DFT results

Q: What does r2SCAN give for Ge4La2PdPt (Amm2)?
A: The electronic density of states at the Fermi level N(E_F) is 0.33 per eV per atom.